Calculated properties

Compound	Symmetry	Case	Theory	Remark	Net magnetic moment [μB/atom]
(11-20) BaV2CoO8 surface	P-3, No. 147	7.7 Å thin film	DFT (PBEsol)	-	0.19
Co2Ni3Cu	P-3m1	(0001) surface, 6.1 Å film	DFT (r2SCAN)	-	1.02
TaMnPt6	P4/mmm, No. 123	-	DFT (r2SCAN)	-	0.62
MnCo2	Cmcm	(001) surface, 3.9 Å film	DFT (PBEsol)	-	0.80
IrRhNi2Al4	-	film, in (11-20) orientation,, t_film ≈ 8 Å, surface ∥ parent {110}_cubic, outermost Al → Co	DFT (r2SCAN)	-	0.59
(101) Co4Zn surface	I4/m, No. 87	8.9 Å thin film	DFT (LDA)	-	1.22
(110) CoNiCuAl surface	F-43m, No. 216	4.0 Å thin film	DFT (PBEsol)	-	0.30
(11-20) Ru3Co2Ni surface	P3m1, No. 156	6.6 Å thin film	DFT (PBEsol)	-	0.68
Co2Pt3Ni4	C2/m, No. 12	-	r2SCAN+rVV10	-	0.92
RuCu4Au4	I4/mmm, No. 139	-	DFT (r2SCAN)	-	0.17
(10-11) GdGa2 surface	P6/mmm, No. 191	10.8 Å thin film	DFT (r2SCAN)	-	2.40
Ni2VP3	Pmc21	(010) surface, 8.6 Å film	DFT (r2SCAN)	-	0.27
(001) gadolinium orthoniobate surface	I4_1/a, No. 88	11.0 Å thin film	DFT (r2SCAN)	-	1.17
CrAlF6	R-3, No. 148	-	DFT (PBEsol)	-	0.38
KOsOCl4	C2/m, No. 12	free-standing 2D crystal, 1L	HSE06+D3(BJ)	doubtful	0.07
Rh2AgSn2	-	(100) film, about 11 Å thick (on the ordered crystal's own axes), with Co for the outermost Rh	DFT (LDA)	-	0.14
(010) copper metagermanate surface	P2_1/c, No. 14	13.5 Å thin film	DFT (PBEsol)	doubtful: two programs disagree under PBEsol	0.20
CoOsF6	R-3	(11-20) surface, 10.4 Å film	HISS	-	0.62
(010) europium dihydride surface	Pnma, No. 62	7.3 Å thin film	hybrid DFT (HSE06)	-	2.33
(100) Ruddlesden–Popper NaPrTiO4 surface	-	3.7 Å thin film	DFT (PBEsol)	-	0.29
(11-20) FeCo2Ni surface	R3m, No. 160	6.2 Å thin film	hybrid DFT (HSE06)	doubtful: the run may have ended in a false, metastable or unconverged electronic or spin state	1.93
SrMn2Si2	Fmmm, No. 69	-	DFT (r2SCAN)	-	1.57
Co3Ni5	Cmmm, No. 65	-	DFT (r2SCAN)	-	1.16
Ta2CrFeRu2	C2/m	-	DFT (PBEsol)	-	0.18
(10-10) Co3Pd surface	P6_3/mmc, No. 194	8.9 Å thin film	DFT (r2SCAN)	-	1.55
CrAu4	I4/m, No. 87	-	DFT (r2SCAN)	-	0.82
Al2V2O7	C2/c	-	r2SCAN+D3(BJ)-ATM	-	0.18
Ba3SrIr2O9	P-3m1, No. 164	-	DFT (PBEsol)	-	0.26
(100) tetragonal Rh2CoSb surface	-	5.9 Å thin film	hybrid DFT (HSE06)	-	0.59
Pd5Ni	C2/m	-	AM05	-	0.43
(110) Hf3TaMn4 surface	P4/mmm, No. 123	6.6 Å thin film	DFT (PBEsol)	-	0.68
(100) La3Cu2Sn2 surface	Immm, No. 71	10.9 Å thin film	DFT (PBEsol)	-	0.08